First-principles data

[HSE06@PBE] Na2KAlF6 (Fm-3m): calculated energy gap = 7.50 eV
[HSE06@PBE] Sb2Te3, 2D sheet: electron affinity (EA) = 4.17 eV